Computed values

When the band of the bend of OH bonded to two Hf (the 3rd highest in wavenumber of 5 such; 3 modes per cell) on amorphous HfO2 with 6.7 OH per nm² (1.2 nm² cell) is calculated with r2SCAN+rVV10 (remark: such values missed their lab check in r2SCAN+rVV10; one small patch, and a learned potential made the glass), the harmonic wavenumber of the band's lowest mode is 783 cm-1, the harmonic wavenumber of the band's highest mode is 825 cm-1, the harmonic wavenumber (as seen by a field normal to the surface) is 796 cm-1 and the harmonic wavenumber (as seen by a field parallel to the surface) is 801 cm-1.